Simulation summary

1. ScCrO3 (space group Pnma), (001) surface, 7.5 Å film: HISS (remark: not the ground state) E_vac − E_CBM 2.67 eV